Computed values

| compound | case | functional | remark | initial-state O 1s core-level binding energy shift relative to the O average in the defect-free film [eV] | initial-state O 1s core-level binding energy shift relative to the same atom in the defect-free structure [eV] |
|---|---|---|---|---|---|
| amorphous InGaZnO4 of low density (5.53 g/cm³) | O atom (bonded to 1 In, 1 Ga and 2 Zn; 2.67 Å from the defect) at an O vacancy holding one H (charge +1; as H on metal; the missing O was bonded to 3 In and 1 Zn; nearest metals In at 1.8 Å, In at 2.5 Å, In at 2.8 Å, In at 2.9 Å and Zn at 3.0 Å) | DFT-r2SCAN | not checked against measurements; a learned potential made the glass; without the cell's charged background, about 0.2 eV higher per unit of positive charge; with the core hole its sign may differ | 0.14 | -0.44 |